Calculated properties

amorphous indium gallium zinc oxide with an atomic ratio of In:Ga:Zn = 3:2:1, In atom (with a share of the trapped electrons; neighbours O at 2.08, 2.13 and 2.18 Å; nearest metal In at 2.95 Å; 4.0 Å from the defect) at an O vacancy holding one H (charge -1; as H on metal; the missing O was bonded to 2 In, 1 Ga and 1 Zn; nearest metals Ga at 1.9 Å, Zn at 2.1 Å, In at 2.2 Å, In at 2.4 Å and In at 3.6 Å) / r²SCAN ΔSCF (remark: not checked against measurements; a learned potential made the glass; it may ionize in a larger cell; metals trap two of the electrons, and in HSE06 such forms are almost never as stable as charge +1; without the cell's charged background, about 0.2 eV higher per unit of positive charge) / core-level In 3d binding-energy shift (relative to its element's mean in the defect-free film): -0.80 eV
amorphous In-Ga-O with In:Ga = 1:1, In atom (with a share of the trapped electrons; neighbours O at 2.09, 2.11 and 2.14 Å; nearest metal In at 2.76 Å; 1.99 Å from the defect) at an O vacancy with one H 3.4 Å away (charge -1; as H on metal; the missing O was bonded to 3 In and 1 Ga; the metals nearest to the vacant site are In at 1.5 Å, In at 2.0 Å, Ga at 2.2 Å, In at 3.3 Å and Ga at 3.6 Å) / HSE06 ΔSCF on r²SCAN geometries (remark: not checked against measurements; a learned potential made the glass; metals trap two of the electrons, and in HSE06 such forms are almost never as stable as charge +1; without the cell's charged background, about 0.2 eV higher per unit of positive charge) / core-level In 3d binding-energy shift (relative to its element's mean in the defect-free film): -0.30 eV
amorphous In-Zn-O with In:Zn = 2:1, In atom (with a share of the trapped electrons; neighbours O at 2.10, 2.15, 2.21 and 2.58 Å; H at 2.30 Å; nearest metal In at 2.87 Å; 1.75 Å from the defect) at an O vacancy holding one H (charge -1; as H on metal; the missing O was bonded to 3 In; nearest metals In at 1.8 Å, In at 2.1 Å, In at 2.7 Å, In at 3.5 Å and In at 3.6 Å) / LAK ΔSCF on r²SCAN geometries (remark: not checked against measurements; a learned potential made the glass; it may ionize in a larger cell; metals trap two of the electrons, and in HSE06 such forms are almost never as stable as charge +1; without the cell's charged background, about 0.2 eV higher per unit of positive charge) / core-level In 3d binding-energy shift (relative to its element's mean in the defect-free film): -0.62 eV
amorphous In2O3, In atom (neighbours O at 2.07, 2.18, 2.18, 2.29 and 2.31 Å; H at 1.91 Å; nearest metal In at 3.16 Å; 1.91 Å from the defect) at an O vacancy holding two H (charge 0; as two H on metals; the missing O was bonded to 4 In; nearest metals In at 2.1 Å, In at 2.2 Å, In at 2.4 Å, In at 2.9 Å and In at 3.9 Å) / LAK ΔSCF on r²SCAN geometries (remark: not checked against measurements; a learned potential made the glass) / core-level In 3d binding-energy shift (relative to its element's mean in the defect-free film): -0.16 eV
amorphous In-Ga-O with In:Ga = 3:1, In atom (neighbours O at 2.16, 2.18, 2.21, 2.29, 2.39 and 2.60 Å; H at 1.84 Å; nearest metal In at 3.28 Å; 1.84 Å from the defect) at interstitial H (charge -1; as H on metal; nearest metals In at 1.8 Å, In at 2.1 Å, In at 2.3 Å, In at 2.8 Å and In at 3.5 Å) / r²SCAN ΔSCF (remark: not checked against measurements; a learned potential made the glass; usually not the lowest form at this charge; without the cell's charged background, about 0.2 eV higher per unit of positive charge) / core-level In 3d binding-energy shift (relative to its element's mean in the defect-free film): 0.00 eV
amorphous indium gallium zinc oxide with an atomic ratio of In:Ga:Zn = 2:3:1, In atom (with a share of the trapped electrons; neighbours O at 2.09, 2.27, 2.30, 2.46 and 2.50 Å; nearest metal In at 2.85 Å; 2.3 Å from the defect) at an O vacancy (charge 0; the missing O was bonded to 3 In and 1 Ga; nearest metals In at 1.7 Å, In at 2.3 Å, Ga at 2.5 Å, Ga at 2.8 Å and In at 2.8 Å) / HSE06 ΔSCF on r²SCAN geometries (remark: not checked against measurements; a learned potential made the glass) / core-level In 3d binding-energy shift (relative to its element's mean in the defect-free film): -0.62 eV
amorphous indium gallium zinc oxide with an atomic ratio of In:Ga:Zn = 1:3:2, In atom (with a share of the trapped electrons; neighbours O at 2.09, 2.18, 2.38 and 2.40 Å; nearest metal Zn at 2.88 Å; 1.54 Å from the defect) at an O vacancy (charge 0; the missing O was bonded to 1 In, 1 Ga and 2 Zn; nearest metals In at 1.5 Å, Zn at 1.8 Å, Ga at 2.0 Å, Zn at 2.5 Å and Ga at 3.6 Å) / LAK ΔSCF on r²SCAN geometries (remark: not checked against measurements; a learned potential made the glass) / core-level In 3d binding-energy shift (relative to its element's mean in the defect-free film): -0.69 eV
amorphous InGaZnO<sub>4</sub> capped with amorphous SiO<sub>2</sub> (model no. 2), In atom (bonded to 1 N at 2.10 Å and 4 O at 2.14 to 2.18 Å; bonded to the added N; 0.1 Å into the amorphous InGaZnO4 from the interface) at an O vacancy with added N (charge 0; spin moment 1 μB; 1.8 Å into the amorphous SiO2 from the interface) in a stack / HSE06 ΔSCF (remark: atoms' shifts narrowly missed their lab check; one small model of the interface; the mean of any spin-split line) / core-level In 3d binding-energy shift (relative to the same atom without the defect): -0.20 eV
HfO<sub>2</sub> on In<sub>2</sub>O<sub>3</sub> (both amorphous), In atom (bonded to 5 O at 2.03 to 2.28 Å; 4.2 Å from the defect's centre; 3.1 Å into the amorphous In2O3 from the interface) at an O vacancy with added N (charge +5; 0.4 Å into the amorphous In2O3 from the interface) in a stack / HSE06 ΔSCF (remark: atoms' shifts narrowly missed their lab check; one small model of the interface; includes a wider rearrangement of the stack; an unsure alignment; atoms move off their sites; the passivant doesn't stay bonded at the defect; a lower structure may be missing) / core-level In 3d binding-energy shift (relative to the mean line inside the amorphous In2O3 without the defect): 0.33 eV
amorphous In-Zn-O with In:Zn = 5:1, In atom (neighbours O at 2.15, 2.16, 2.18, 2.23 and 2.45 Å; H at 1.82 Å; nearest metal Zn at 3.06 Å; 1.82 Å from the defect) at an O vacancy holding one H (charge -1; as H on metal; the missing O was bonded to 3 In; nearest metals In at 1.7 Å, In at 1.9 Å, In at 2.3 Å, Zn at 3.0 Å and In at 3.8 Å) / r²SCAN ΔSCF (remark: not checked against measurements; a learned potential made the glass; it may ionize in a larger cell; metals trap two of the electrons, and in HSE06 such forms are almost never as stable as charge +1; without the cell's charged background, about 0.2 eV higher per unit of positive charge) / core-level In 3d binding-energy shift (relative to its element's mean in the defect-free film): -0.31 eV
amorphous In-Ga-Zn oxide (In:Ga:Zn = 3:1:2), metal atom (of those within 4 Å) whose 1s level changes most at an O vacancy (charge +2) / HSE06 ΔSCF on r²SCAN geometries (remark: not checked against measurements; a learned potential made the glass; without the cell's charged background, about 0.2 eV higher per unit of positive charge; some sites aren't minima in HSE06; some sites include a lasting rearrangement of the glass) / core-level In 3d binding-energy shift (relative to its element's mean in the defect-free film, mean over 17 sites where that is In): 0.48 eV / core-level In 3d binding-energy shift (relative to its element's mean in the defect-free film, lowest of 17 sites where that is In): -0.01 eV / core-level In 3d binding-energy shift (relative to its element's mean in the defect-free film, highest of 17 sites where that is In): 0.98 eV / core-level In 3d binding-energy shift (relative to its element's mean in the defect-free film, mean over the 11 sites where it's bonded to 5 O): 0.45 eV
β-Ga<sub>2</sub>O<sub>3</sub>, F atom occupying an O lattice site complexed with an In atom occupying a Ga lattice site (FO–InGa), charge +1, on the Ga site with 6 O at 1.94 to 2.07 Å and the O site with 3 Ga at 1.84 to 1.94 Å, atom: In with 5 O at 2.05 to 2.17 Å and 1 F at 2.23 Å, part of the defect / HSE06 ΔSCF on r²SCAN geometries (remark: such values missed their lab check, which had only other elements) / core-level In 3d binding-energy shift (relative to In on Ga's site at charge 0): 0.82 eV